free-standing (011) slab of nonpolar orthorhombic (Pbcn) Hf0.5Zr0.5O2 with 5 cation layers, indexed with a = 4.9 Å, b = 5.7 Å, c = 5.2 Å, alternating Hf/Zr layers, no adsorbates by one-shot HSE06 on r²SCAN+rVV10 orbitals and geometries (remark: not checked against measurements; it may have no barrier to the lower form; only metastable; the k-mesh can miss a band edge) => ionization energy (IE) on the side with the higher vacuum energy 7.50 eV, IE (lower-E_vac face) 7.21 eV, electron affinity of the surface with the higher vacuum level 1.89 eV, electron affinity Eea of the termination with the lower vacuum energy 1.60 eV, calculated bandgap energy (counting any surface states) 5.61 eV
Pca2_1 HfO2 (101) slab in vacuum (8 cation layers), polar axis [001], HF-covered surfaces (1 HF/36 Å² each) by one-shot HSE06 on r²SCAN+rVV10 orbitals and geometries (remark: not checked against measurements; sensitive to the arrangement of H; the k-mesh can miss a band edge) => ionization energy at the positive polar face 6.35 eV, E_vac − E_VBM at the negative polar surface 8.96 eV, electron affinity of the positive polar surface 1.80 eV, electron affinity χ of the negatively poled surface 4.41 eV, calculated bandgap energy (counting any surface states) 4.55 eV
Pca2_1 ZrO2 (010) slab in vacuum (6 cation layers), top and bottom surfaces each with 2 NH replacing oxygen per 27 Å² cell, polar direction c by one-shot HSE06 on r²SCAN+rVV10 orbitals and geometries (remark: this method missed its lab check; sensitive to the arrangement of H; the k-mesh can miss a band edge) => E_vac − E_VBM(bulk) averaged over both surfaces 6.94 eV
freestanding (001)-oriented rutile TiO2 (P42/mnm) film 7 cation layers thick, bare surfaces by one-shot HSE06 on r²SCAN+rVV10 orbitals and geometries (remark: not checked against measurements; the k-mesh can miss a band edge) => IP (average of both sides) 6.81 eV
a free-standing (100) film of 5 cation layers cut from body-centred tetragonal (P42/mnm) GaN, indexed on a 5.5 × 5.5 × 3.2 Å cell, bare by one-shot HSE06 on r²SCAN+rVV10 orbitals and geometries (remark: this method missed its lab check; the k-mesh can miss a band edge) => E_vac − E_VBM(bulk) averaged over both surfaces 6.47 eV